Simulation summary

hydroxylated low-cristobalite SiO2(101) with 4.9 non-geminal silanols per nm², etch step (*O)2SiF2 + H2O(g) → (*O)SiF2(OH) + *OH (H2O breaking the Si-O back bond; once the site has reacted with 1 HF), surface area of 1.63 nm² per cell by HSE06-D3(BJ)//r2SCAN+rVV10 (remark: not checked against measurements) → adsorption energy E_ads prior to reaction, with negative values for exothermic adsorption -0.69 eV, reaction energy with the separated reactants as the zero of energy -0.12 eV, reaction energy ΔE = E(product) − E(separated reactants), most favorable site found -0.24 eV
H-terminated Si(100)-(2×1) with one H per dimer atom, reaction Si-H* + Mo(NtBu)2(NMe2)2 → Si-Mo(NtBu)2(NMe2)* + HNMe2 (ligand exchange on a hydrogen-ended surface), A = 1.18 nm² per surface cell by rev-vdW-DF2//r2SCAN+rVV10 (remark: not checked against measurements) → E_ads of the unreacted molecule (negative = bound) -0.70 eV, reaction energy from separated reactants to separated products -0.46 eV